Calculated properties

According to isotropic Eliashberg theory in r²SCAN, Y2ON (I41/amd) has a superconducting temperature by isotropic Eliashberg theory in r2SCAN of 0.9 K. According to r²SCAN+rVV10 with independent particles and HSE06's gap, at long wavelengths, Ca3Ti2ON4 (Immm) has a long-wave birefringence by independent particles of 0.074 and a long-wave refractive index by independent particles of 2.45. According to r2SCAN, Th5Cu2As2O8 (I4/mmm) has a magnetic moment of 0.00 μB per atom. At the the Bethe-Salpeter equation (on r²SCAN's bands) level, SbOF (P212121) shows a binding energy of the lowest singlet exciton by the Bethe-Salpeter equation of 0.751 eV and a height of the lowest singlet exciton above the lowest triplet of 548.6 meV. At the r2SCAN level, NaCa4Pb13Sb2 (P4/m) shows a formation energy of -0.37 eV per atom. At the rev-vdW-DF2 level, CCl4 (I-43m) shows a formation energy of -0.27 eV per atom. According to r2SCAN, BiPd4As3 (Imm2) has a density of 9.66 g/cm³, an energy above competing phases of 35 meV/atom, a cohesive energy of 3.72 eV/atom and a states at Fermi level of 0.42 per eV per atom. At the HSE06 level, Li12NaKS7 (P-6) shows a calculated band gap of 4.76 eV. At the PBEsol with the coupling to phonons level, Cu3Au-type Au3Li shows a Sommerfeld coefficient γ of 4.03 mJ/(mol K²). At the r²SCAN+D4 level, GaOF (Pnma) shows a density of 5.16 g/cm³ and an energy above competing phases of 28 meV/atom. According to HSE06, Hg6TaTe4F9 (R3) has a calculated least direct gap of 3.63 eV. At the r2SCAN level, SnF3 (Fm-3m) shows a volume of 20.6 Å³ per atom.